formula	space group	case	method	remark	work function φ [eV]
HfPtNiIn	-	(110) film, about 9 Å thick, with Ga for the outermost In	optB88-vdW	-	4.40
cubic TiAuAl (110)	F-43m, No. 216	6.4 Å thick layer	r2SCAN+SOC	-	4.23
trigonal CuZnAs (0001)	P-3m1, No. 164	14.4 Å thick layer	DFT (PBEsol)	-	5.03
tetragonal titanium monotelluride	P4/nmm, No. 129	free-standing 2D crystal, 4L	DFT (LDA)	-	4.02
tetragonal NbNi2Al (110)	P4/mmm, No. 123	17.6 Å thick layer	optB88-vdW	-	4.26
tetragonal Mg4Zr5 (100)	I4/mmm, No. 139	4.7 Å thick layer	hybrid DFT (HSE06)	-	3.40
cubic ScAuZnAl (110)	F-43m, No. 216	11.4 Å thick layer	hybrid DFT (HSE06)	-	4.16
VCo3	-	(0001)-oriented slab, thickness ≈ 14 Å, Ni substituted for the outermost Co	DFT (r2SCAN)	-	5.25
rhombohedral TiV2C2 (11-20)	R-3m, No. 166	5.9 Å thick layer	hybrid DFT (HSE06)	-	3.47
orthorhombic TiNb2Si6 (001)	C222, No. 21	13.1 Å thick layer	DFT (PBEsol)	-	4.03
Ta3Pt4	-	(110)-oriented slab, thickness ≈ 7 Å, Nb substituted for the outermost Ta	DFT (r2SCAN)	-	4.63
Hf2Zn	I4/mmm	(100) surface, 11.2 Å film	DFT (r2SCAN)	-	3.64
trigonal CoPdCuSn (11-20)	P3m1, No. 156	3.9 Å thick layer	hybrid DFT (HSE06)	doubtful	4.12
monoclinic KAgF5 (100)	C2/m, No. 12	8.5 Å thick layer	mBEEF	-	9.18
U2Pt2In	P42/mnm	(100) surface, 7.4 Å film	DFT (PBEsol)	-	3.44
orthorhombic TaNbGe (001)	Pnma, No. 62	4.2 Å thick layer	rev-vdW-DF2	-	4.55
Ti4BiN2S	P-6m2	(11-20) surface, 8.0 Å film	DFT (r2SCAN)	-	3.82
MnCo3B2	Fmm2	(110) surface, 3.6 Å film	DFT (PBEsol)	-	4.44
orthorhombic MgPtPd4 (100)	Cmmm, No. 65	7.8 Å thick layer	HISS	-	4.73
tetragonal BaCaSb (100)	P4/nmm, No. 129	12.3 Å thick layer	DFT (r2SCAN)	-	2.66
tetragonal Sc5PSe4 (100)	I4/m, No. 87	4.3 Å thick layer	DFT (r2SCAN)	-	3.04
Ag3Al5	P4/mmm	(110) surface, 10.1 Å film	DFT (PBEsol)	-	4.37
tetragonal La2PtN2 (110)	I4/mmm, No. 139	10.5 Å thick layer	optB88-vdW	-	2.99
tetragonal niobium tetrafluoride	I4/mmm, No. 139	free-standing 2D crystal, 3L	rVV10	-	5.40